Simulation summary

r2SCAN gives Ba2CuTe3 in Pnma an atomic volume of 35.2 Å³/atom.
Measurements on As2Te3 (C2/m) find a cohesive energy of 2.64 eV per atom (heats of formation). Measurements on As2Te3 (monoclinic, C2/m) find a density of 6.25 g/cm³. r2SCAN+rVV10 gives As2Te3 in P21/m (no spin) a D_calc of 6.21 g cm⁻³ and an E_coh of 2.72 eV atom⁻¹.
r2SCAN gives a (10-1)-oriented NbMg2N3 surface in C2/m, No. 12 a specific surface energy of 1.16 J m⁻².
r2SCAN+rVV10 predicts that VTi2TeSe4 in P6_3/mmc, No. 194 has a computed energy band gap of 0.00 eV.